compound  case  method  remark  ¹⁷O quadrupole coupling constant (C_Q) [MHz]  ηQ
amorphous InGaZnO4 of low density (5.53 g/cm³)  O atom (bonded to 2 In and 1 Zn at 1.97 to 2.15 Å), defect-free, quenched sample 1  r2SCAN  such values missed their lab check; a learned potential made the glass  5.77  0.32